Simulation summary

At the r²SCAN+rVV10 level, the reaction PCl3 → PCl2* + Cl* (opening one of the surface's Si-O bonds) on dried amorphous SiO2, with strained, exposed Si and 1.4 free OH per nm² (1.45 nm² cell) (remark: one patch of a glass that a learned potential made; the slab has a lower form) shows a P-O distance of the bond formed in the reaction, in the product geometry of 1.56 Å and a Cl-Si distance of the bond formed in the reaction, in the product geometry of 2.11 Å.